Calculated properties

Q: What does r2SCAN give for ordered In0.75Ga0.25As0.5Sb0.5 (Pm, monoclinic) (remark: doubtful: it includes the strain energy of another functional's geometry)?
A: The formation enthalpy is -0.25 eV/atom.

Task: estimate the r2SCAN result for ScNi7O12 (Im-3, cubic).
Answer: formation enthalpy -1.34 eV/atom

Task: estimate the TM result for Ti3TaAl2N2 (P-3m1, trigonal) (P-3m1 order with 0% unlike pairs) (remark: doubtful: it includes the strain energy of another functional's geometry).
Answer: formation enthalpy -1.11 eV/atom

Q: What does HSE06 give for Rb2In2PbSn (P4mm, tetragonal) (remark: doubtful: it includes the strain energy of another functional's geometry)?
A: The formation enthalpy is -0.24 eV/atom.

Task: estimate the LDA result for KAlHfTiO6 (F-43m, cubic).
Answer: formation enthalpy -2.64 eV/atom

Q: What does r2SCAN give for Sc2MnGeO6 (R3, rhombohedral)?
A: The formation enthalpy is -2.87 eV/atom.

Task: estimate the MACE-MPA-0 (machine-learned potential) result for KCN (Pmmn) (remark: doubtful: it relaxed to a cell whose proportions differ from the given one's by over 8%).
Answer: formation enthalpy -0.32 eV/atom
In the lab, KCN (Fm-3m) shows a formation enthalpy of -113.1 kJ/mol.

Q: What does PET-OMat-S (machine-learned potential) give for Sc4Ti2N (I4/mmm, tetragonal)?
A: The formation enthalpy is -0.17 eV/atom.